Computed values

diamond cubic Si, Bi–Pt defect pair (Bi_{Si}–Pt_{Si}), charge 0, spin 1/2, about Cs symmetry, nucleus: Si with 3 Si at 2.32 to 2.35 Å and 1 Pt at 2.33 Å, 2.33 Å from the atom with the most spin
functional: r²SCAN on HSE06 geometries
remark: the ground state is unsure; rough, as it's sensitive to the k-mesh; the isotropic part lacks core polarization
isotropic ²⁹Si hyperfine coupling a: -4.56 MHz
axial ²⁹Si hyperfine coupling b (A∥ = a + 2b): -7.00 MHz